- one Pt adatom on strained W(110) (εxx = εyy = +1.5%): RPBE (remark: the same calculation in r2SCAN+rVV10 missed its lab check on metal adatoms) ΔE_ads from the free atom (negative = exothermic) -5.972 eV